Simulation summary

Compound, Symmetry, Functional, Calculated excess of the optical onset over the energy gap [eV], "E_onset (direct absorption, α = 10/μm) [eV]", α_direct at λ = 589 nm [per μm], Theoretical maximum power conversion efficiency of a 0.5 μm thick solar cell from direct absorption [%]
CaAg3Cl6, P-1, r2SCAN+rVV10 shifted to the HSE06 gap, 0.09, 0.82, 9.6, 21.4
CsBaFe2Br8, "P1, no. 1", r2SCAN+U+rVV10 shifted to the HSE06 gap, 0.09, 3.13, 0.18, 14.2
AuAlTe2, "P-1, no. 2", r2SCAN+rVV10 shifted to the HSE06 gap, 0.34, 2.42, 2.1, 18.6
PbAtBr2, "C2/m, no. 12", r2SCAN+rVV10 shifted to the HSE06 gap, 0.52, 2.71, 0.00, 10.1
La2ZnCrO6, "P-1, no. 2", r2SCAN+U shifted to the HSE06 gap, 0.04, 3.21, 0.00, 10.9
Cu2NiBr8, P-1, r2SCAN+U+rVV10 shifted to the HSE06 gap, 0.12, 1.84, 19, 26.4
PuOCl4, "I4/m, no. 87", r2SCAN+rVV10 shifted to the HSE06 gap, 0.07, 2.19, 1.1, 25.1
CrSb2F12, "P-1, no. 2", r2SCAN+U+rVV10 shifted to the HSE06 gap, 0.19, 7.49, 0.00, 6.1
LaGdS3, "Pnma, no. 62", r2SCAN shifted to the HSE06 gap, 0.78, 3.12, 0.70, 12.5
AcCrGeO6, P-31c, r2SCAN+U shifted to the HSE06 gap, 0.07, 2.64, 0.00, 13.6
RbLaTeSe, "R3m, no. 160", r2SCAN+rVV10 shifted to the HSE06 gap, 0.51, 3.09, 0.00, 4.5
La4FeOS6, "Cm, no. 8", r2SCAN shifted to the HSE06 gap, 0.40, 2.35, 0.028, 13.9
CaInAlS4, "Cmcm, no. 63", r2SCAN shifted to the HSE06 gap, 0.68, 4.33, 0.00, 3.8
Sr8AsP3Br4, R-3m, r2SCAN+rVV10 shifted to the HSE06 gap, 0.16, 2.63, 0.00, 16.1
RbGeAs, R3m, r2SCAN+rVV10 shifted to the HSE06 gap, 0.07, 1.94, 13, 19.6
PtSi4P4, P1, r2SCAN shifted to the HSE06 gap, 0.39, 0.95, 33, 6.0
K2SiP2, "Ibam, no. 72", r2SCAN+rVV10 shifted to the HSE06 gap, 0.60, 3.06, 0.00, 7.7
NaCr3S5, C2/m, r2SCAN shifted to the HSE06 gap, 0.29, 2.59, 0.00, 12.9
PbCuScSeS2, "Cmcm, no. 63", r2SCAN shifted to the HSE06 gap, 0.64, 2.77, 0.80, 12.7
Ca5N2Se2, "C2/m, no. 12", r2SCAN shifted to the HSE06 gap, 0.33, 3.18, 0.14, 14.8
Sc6IrO12, "R-3, no. 148", r2SCAN shifted to the HSE06 gap, 0.10, 2.45, 0.00, 16.9
Li2Sr2UTe5, "C2/m, no. 12", r2SCAN+rVV10 shifted to the HSE06 gap, 0.43, 2.16, 5.6, 18.5
NaAgVBr6, "C2, no. 5", r2SCAN+U+rVV10 shifted to the HSE06 gap, 0.26, 1.58, 14, 22.1
Tl3Ge2Br7, "I4/mmm, no. 139", r2SCAN+rVV10 shifted to the HSE06 gap, 0.01, 1.97, 11, 32.8